Computed values

* RhPoBr, neutral missing Po atom in a sheet, 36-atom cell: LAK (remark: doubtful) CBM depth below vacuum 3.93 eV
* ordered Cd0.5Hg0.5S0.5Se0.5 [Pmn21, orthorhombic], neutral S antisite on the Se site, 32-atom cell: HISS theoretical maximum gap around the Fermi energy 1.315 eV, theoretical HOMO-LUMO gap 1.315 eV
* SrPt2CuSi2, thin film exposing the (10-10) face, about 11 Å thick (on the ordered crystal's own axes): HSE06 theoretical band gap 0.00 eV
* YPd4Au3 [Pmma, orthorhombic], Pd-site Ag (site 1 of 2), 1 in 16: HSE06 mean density of states in a window of roughly ±0.4 eV centred on EF 0.241 states/eV per atom